| crystal | system | functional | remark | result |
|---|---|---|---|---|
| hafnon (HfO4Si) | Mn incorporated on the Hf sublattice (MnHf), net charge +1, S = 2 spin state, roughly Cs-symmetric | PBEsol on HSE06 geometries | the ground state is unsure | net spin magnetization summed over all Hf sites -0.01 electrons; net spin magnetization summed over all Mn sites 2.81 electrons; net spin magnetization summed over all O sites 1.18 electrons; net spin magnetization summed over all Si sites 0.01 electrons |
| α-cristobalite SiO2(101) surface with a single-silanol density of 4.9 nm⁻² | reaction O-HfCl3* + AcOH → O-HfCl2(OAc)* + HCl (co-reactant's ligand exchange; following O-H* + HfCl4 → O-HfCl3* + HCl; the grafted Hf is bonded to one O and one OH of the surface), surface cell area 1.63 nm² | ωB97M-V//r2SCAN+rVV10 | not checked against measurements | adsorption energy prior to reaction, negative for binding -1.31 eV; net reaction energy including product desorption, from separated reactants to separated products -0.40 eV |
| bare hexagonal La2O3(0001) | surface O atom (bonded to 4 La; 0.8 Å below the adsorbate-free surface's top heavy atom) beside intact adsorbed acetic acid, coverage 0.83 per nm² | PBEsol ΔSCF on r2SCAN+rVV10 geometries | its lab check passed, but had no case like this; the substrate's O line converged slowly; at best metastable, as a reacted form is lower; a little less sure, as it converged slowly | ΔBE(O 1s) vs. the substrate peak -0.09 eV |
| surface reaction SiH3N(C(CH3)(NCH(CH3)2))(CH(CH3)2)(ads) → iPr-amd(ads) + SiH3(ads) on Cu(111) | iPr-amd: N,N'-diisopropylacetamidinate | r2SCAN+rVV10//rev-vdW-DF2 | the same calculation in rev-vdW-DF2 missed its lab check | E_TS − E(gas-phase reactant) -1.04 eV |
| diffusion of the substitutional Si–Ru-vacancy pair along the Σ3 (112)[1-10] STGB of CsCl-type RuAl | - | r2SCAN meta-GGA | not checked against measurements; the defect's lowest form includes an antisite, and might come apart; a path might leave an antisite behind | energy barrier to migration along [1-10] 2.45 eV; energy barrier to migration along [11-1] 2.90 eV |
| hydroxylated monoclinic HfO2(001), with 7.6 bridging OH per nm² | surface O atom (bonded to 2 Hf, and to Ta of the adsorbate; 0.2 Å below the adsorbate-free surface's top heavy atom) beside the adsorbed product of the step O-H* + Ta(NMe2)5 → O-Ta(NMe2)4* + HNMe2, coverage 0.95 per nm² | HSE06 ΔSCF on r2SCAN+rVV10 geometries | its lab check passed, but had no case like this; the product may have lower forms | O 1s core ionization energy (relative to the vacuum level of the surface with no adsorbate, calibrated using one experimental peak) 535.07 eV; ΔBE(O 1s) vs. the substrate peak -0.24 eV |
| β-Si3N4(0001) functionalized with 6.0 NH2 and 6.0 NH per square nanometer | reaction Si-N-H* + Si2Cl6 → Si-N-Si(SiCl3)Cl2* + HCl (next cycle's ligand exchange; following N-H* + SiCl4 → N-SiCl3* + HCl and then N-SiCl3* + NH3 → N-SiCl2(NH2)* + HCl and then N-SiCl2(NH2)* + NH3 → N-SiCl(NH2)2* + HCl and then N-SiCl(NH2)2* + NH3 → N-Si(NH2)3* + HCl; the grafted Si is bonded to one NH of the surface; SiCl3 = trichlorosilyl), 1.50 nm² surface cell | r2SCAN+rVV10 | not checked against measurements | adsorption energy prior to reaction (negative values indicate binding) -1.03 eV; reaction energy after byproduct desorption, relative to the separated reactants -0.34 eV; reaction energy from separated reactants to separated products at the most favorable site found -0.42 eV; energy change on going from infinitely separated reactants to surface-bound products, before any desorb -0.76 eV; desorption energy of the gaseous byproduct 0.43 eV |
| amorphous ternary oxide containing gallium and zinc in a mole ratio of 1 to 2 | Zn atom (bonded to 4 O; 3.91 Å from the defect) at an O vacancy (charge 0; the missing O was bonded to 1 Ga and 3 Zn; nearest metals Zn at 1.4 Å, Ga at 1.7 Å, Zn at 1.9 Å, Zn at 2.4 Å and Zn at 3.4 Å) | r2SCAN meta-GGA | not checked against measurements; a learned potential made the glass; with the core hole its sign may differ | Zn 1s binding energy shift in the initial-state approximation, relative to the Zn mean in the pristine film 0.16 eV; Zn 1s binding energy shift in the initial-state approximation, relative to the same atom without the defect 0.07 eV |